DFT results

DFT-HSE06 predicts that La_Sr (10-fold site) in strontium oxyorthosilicate in I4/mcm, tetragonal (1 in 12) (remark: doubtful: the moment doesn't fit the electron count, so bands are partly filled on this k-mesh) has a calculated widest gap in the density of states around EF of 5.500 eV, a calculated energy gap between occupied and unoccupied states of 0.000 eV, a net spin magnetic moment per cell of 0.751 μB and a largest on-site spin moment of 0.161 μB.
vdW-DF2 gives HgSr₂O₂Br₂ in C2/m, monoclinic a calculated widest gap in the density of states around EF of 3.264 eV and a calculated energy gap between occupied and unoccupied states of 3.264 eV.
DFT-PBEsol gives Sn3PtS7Se in Cm a calculated widest gap in the density of states around EF of 0.802 eV and a calculated energy gap between occupied and unoccupied states of 0.802 eV.
DFT-r2SCAN predicts that Ag_Cd in Cd₂GeAs₄ in Pnma, orthorhombic (1 in 8) has a calculated widest gap in the density of states around EF of 0.289 eV and a calculated energy gap between occupied and unoccupied states of 0.000 eV.
DFT-PBEsol gives KHfO3 in C2/m a calculated widest gap in the density of states around EF of 3.684 eV and a calculated energy gap between occupied and unoccupied states of 3.684 eV.
DSH predicts that V_Al⁰ in AlGaScN₃ in P6₃mc, hexagonal (36-atom cell) has a calculated widest gap in the density of states around EF of 1.282 eV, a calculated energy gap between occupied and unoccupied states of 0.647 eV, a net spin magnetic moment per cell of 3 μB and a largest on-site spin moment of 0.728 μB.
DFT-r2SCAN gives Br substituting for Se in HgGa4As4Se in R3m (1 in 4) a calculated widest gap in the density of states around EF of 0.474 eV and a calculated energy gap between occupied and unoccupied states of 0.000 eV.
DFT-HSE06 predicts that Sn substituting for Zr in Ruddlesden-Popper Ba2ZrO4 in I4/mmm (1 in 5) has a calculated widest gap in the density of states around EF of 4.966 eV and a calculated energy gap between occupied and unoccupied states of 4.966 eV.